First-principles data

According to r2SCAN with HSE06 band edges, Bi incorporated on the Hf sublattice in triclinic HfZrO4 (space group P-1) (chemically ordered alloy) (remark: this method missed its lab check on levels) has a zero phonon line (electron capture at charge +1) of 3.42 eV, a relaxation energy (electron capture at charge +1) of 0.95 eV, a mean phonon energy (electron capture at charge +1) of 77 meV, a lower bound on the Huang Rhys factor (electron capture at charge +1) of 12.4, a classical barrier to nonradiative capture (electron capture at charge +1) of 1.60 eV and an emission width at 300 K (electron capture at charge +1) of 0.67 eV.

According to HSE06, Mo incorporated on the B sublattice in cubic BN has a zero phonon line (hole capture at charge 0) of 3.71 eV, a relaxation energy (hole capture at charge 0) of 0.46 eV, a mean phonon energy (hole capture at charge 0) of 117 meV, a lower bound on the Huang Rhys factor (hole capture at charge 0) of 3.9, a classical barrier to nonradiative capture (hole capture at charge 0) of 5.76 eV and an emission peak if radiative (hole capture at charge 0) of 3.25 eV.

At the HSE06 level, a Ni interstitial in 4H-SiC (space group P63mc) (remark: a lower state may be missing; this method missed its lab check on levels) shows a zero phonon line (electron capture at charge +1) of 2.46 eV, a relaxation energy (electron capture at charge +1) of 0.39 eV, a mean phonon energy (electron capture at charge +1) of 91 meV, a lower bound on the Huang Rhys factor (electron capture at charge +1) of 4.3, a classical barrier to nonradiative capture (electron capture at charge +1) of 2.73 eV and an emission peak if radiative (electron capture at charge +1) of 2.07 eV.

According to DD-RSH-CAM, Sr on Si's site in alpha-Si3N4 (space group P31c) (on the 6c site with 4 N neighbours at a mean 1.74 Å) (remark: a charge may not be stable) has a zero phonon line (electron capture at charge -1) of 3.67 eV, a relaxation energy (electron capture at charge -1) of 1.02 eV, a mean phonon energy (electron capture at charge -1) of 92 meV, a lower bound on the Huang Rhys factor (electron capture at charge -1) of 11.2, a classical barrier to nonradiative capture (electron capture at charge -1) of 1.71 eV and an emission peak if radiative (electron capture at charge -1) of 2.64 eV.

According to r2SCAN with HSE06 band edges, Si incorporated on the O sublattice in bixbyite In2O3 (remark: an unsure finite-size correction) has a zero phonon line (hole capture at charge +4) of 1.71 eV, a relaxation energy (hole capture at charge +4) of 1.07 eV and an emission width at 300 K (hole capture at charge +4) of 0.59 eV.

At the r2SCAN with HSE06 band edges level, a Ti interstitial in polar orthorhombic ZrO2 (remark: a lower state may be missing) shows a zero phonon line (hole capture at charge +3) of 2.78 eV, a relaxation energy (hole capture at charge +3) of 1.23 eV, a mean phonon energy (hole capture at charge +3) of 67 meV, a classical barrier to nonradiative capture (hole capture at charge +3) of 0.49 eV and an emission width at 300 K (hole capture at charge +3) of 0.73 eV.

According to DD-RSH-CAM, Rh incorporated on the Ga sublattice in rhombohedral ZnInGaO4 (space group R3m) has a zero phonon line (electron capture at charge +1) of 2.61 eV, a relaxation energy (electron capture at charge +1) of 0.86 eV, a mean phonon energy (electron capture at charge +1) of 78 meV, a lower bound on the Huang Rhys factor (electron capture at charge +1) of 11.1, a classical barrier to nonradiative capture (electron capture at charge +1) of 0.89 eV and an emission peak if radiative (electron capture at charge +1) of 1.75 eV.

At the r2SCAN with HSE06 band edges level, a Ni interstitial in monoclinic GaAl7N8 (space group Cm) (chemically ordered alloy) (remark: a lower state may be missing) shows a zero phonon line (electron capture at charge +1) of 2.67 eV, a relaxation energy (electron capture at charge +1) of 0.78 eV, a mean phonon energy (electron capture at charge +1) of 72 meV, a lower bound on the Huang Rhys factor (electron capture at charge +1) of 10.8, a classical barrier to nonradiative capture (electron capture at charge +1) of 1.14 eV and an emission width at 300 K (electron capture at charge +1) of 0.59 eV.